Computed values

When rhombohedral Co3Ni3Cu (space group R-3m, #166) is calculated with DFT-r2SCAN, the average volume per atom is 10.7 Å³/atom.